Calculated properties

Compound	Case	Method	Remark	¹⁷O NMR quadrupolar coupling parameter C_Q [MHz]
amorphous InGaZnO$_{4}$ quenched at 3 K/ps	O atom (bonded to 1 In, 1 Ga and 1 Zn; 2.93 Å from the defect) at an O vacancy holding one H (charge +1; as H on metal; the missing O was bonded to 1 In, 1 Ga and 2 Zn; nearest metals Zn at 1.8 Å, In at 2.2 Å, Zn at 2.3 Å, Zn at 3.0 Å and Ga at 3.1 Å)	LAK on r²SCAN geometries	such values missed their lab check; a learned potential made the glass	5.11